First-principles data

C9H14N2O7 (space group P21, no. 4) | r²SCAN+rVV10 | average Bader volume of C 7.3 Å³ | average Bader volume of H 3.8 Å³ | average Bader volume of O 16.6 Å³ | average Bader volume of N 15.6 Å³
Mg3Sc4S8 (space group C2/m) | r²SCAN | average volume per atom 19 Å3/atom